Simulation summary

[MS0] Ni₄LaSi (space group Cmmm, No. 65), neutral vacant La site (Va(La)), 36-atom host supercell: DOS near EF (about ±0.4 eV) = 0.626 states/eV per atom
[GGA-PBEsol] Bi₄Au₂Rh (space group C2/m, No. 12), neutral Au-on-Rh antisite (Au(Rh)), 28-atom host supercell: DOS near EF (about ±0.4 eV) = 0.467 states/eV per atom
[HSE] EuMg2Sb2 (space group P-3m1), La substituting for Eu, 1 in 6: DOS near EF (about ±0.4 eV) = 0.141 states/eV per atom, near-EF spin polarization = 19.19 %, total spin magnetic moment of the cell = 35.24 Bohr magnetons, maximum atom-resolved spin moment = 6.951 Bohr magnetons
[DFT-LDA] Nb2VMo (space group Fm-3m), neutral Mo-on-V antisite, 32-atom cell: DOS near EF (about ±0.4 eV) = 1.188 states/eV per atom
[HSEsol] SnTi₃C (space group Cmcm, No. 63), neutral vacant Ti site (Va(Ti)) (15-fold site), 30-atom host supercell: DOS near EF (about ±0.4 eV) = 0.506 states/eV per atom
[r²SCAN] Sn₃V₂Te₁₀ (space group C2/m, No. 12): DOS near EF (about ±0.4 eV) = 0.560 states/eV per atom, near-EF spin polarization = 22.23 %, maximum atom-resolved spin moment = 1.804 Bohr magnetons
[optB88-vdW] YSb₄Te₇ (space group P3̄m1, No. 164), neutral interstitial Sb (Sbᵢ), 36-atom host supercell: DOS near EF (about ±0.4 eV) = 0.209 states/eV per atom
[GGA-PBEsol] InZnAg₂ (space group I4/mmm, No. 139): DOS near EF (about ±0.4 eV) = 0.282 states/eV per atom